{"compound": "cubic MgZnIn4O8", "space_group": "F-43m, No. 216", "method": "PET-OMat-S (machine-learned potential)", "V/N [Å3/atom]": 13}